First-principles data

With LAK on r2SCAN geometries, we obtain for an O atom (bonded to 3 Ga; 3.55 Å from the defect) at an O vacancy holding one H (charge -1; as H on metal; the missing O was bonded to 1 Ga and 3 Zn; nearest metals Zn at 2.0 Å, Ga at 2.0 Å, In at 2.1 Å, Zn at 2.8 Å and Ga at 2.9 Å) in amorphous InGaZnO4 generated with a cooling rate of 3 K/ps (remark: such values missed their lab check; a learned potential made the glass; metals trap two of the electrons, and in HSE06 such forms are almost never as stable as charge +1) a ¹⁷O quadrupole coupling constant (C_Q) of 5.02 MHz.
With HSE06 on r2SCAN geometries, we obtain for an O atom (bonded to 1 In and 2 Ga at 1.84 to 2.15 Å) in a-InGaZnO (In:Ga:Zn = 1:1:2) (pristine structure from quench run 6) (remark: such values missed their lab check; a learned potential made the glass) a ¹⁷O quadrupole coupling constant (C_Q) of -4.24 MHz.
With HSE06 on r2SCAN geometries, we obtain for an O atom (bonded to 1 In and 1 Ga; 3.06 Å from the defect) at interstitial H (charge -1; as H on metal; nearest metals In at 1.8 Å, Zn at 1.8 Å, Ga at 2.8 Å, In at 2.9 Å and Zn at 3.0 Å) in a-InGaZnO (In:Ga:Zn = 4:2:3) (remark: such values missed their lab check; a learned potential made the glass; usually not the lowest form at this charge) a ¹⁷O quadrupole coupling constant (C_Q) of 5.06 MHz.
Calculations on an O atom (bonded to 1 Ga and 2 Zn; 2.90 Å from the defect) at interstitial H (charge -1; as H on metal; nearest metals In at 2.0 Å, In at 2.1 Å, In at 2.3 Å, Zn at 2.8 Å and Ga at 3.4 Å) in amorphous In-Ga-Zn oxide (In:Ga:Zn = 5:1:3) with LAK on r2SCAN geometries (remark: such values missed their lab check; a learned potential made the glass; usually not the lowest form at this charge) yield a ¹⁷O quadrupole coupling constant (C_Q) of 4.48 MHz.